First-principles data

compound  case  functional  remark  energy of the transition state relative to the neutral passivated site alone and H2 in the gas [eV]
gallium dangling bond back-bonded to three nitrogen atoms near the interface of SiO2 on polar Al0.25Ga0.75N faces  0.6 Å into the Al0.25Ga0.75N from interface 1, the metal face, (0001), of Al0.25Ga0.75N against SiO2, total charge 0, reaction: Ga-H + H′2 → Ga-H′ + HH′  r2SCAN+rVV10  one path at one site in one model; more than one step, with one saddle converged; not checked against measurements  0.45
a Si dangling bond (backed by three Si) near the interface of HfO2 on Si(001)  0.6 Å into the Si from interface 1, the upper (001) face of Si against HfO2, total charge 0, reaction: Si-H + H′2 → Si-H′ + HH′  HISS  one path at one site in one model; an end point may not be fully relaxed; more than one step, with one saddle converged; the same calculation in HSE06 missed its lab check  2.77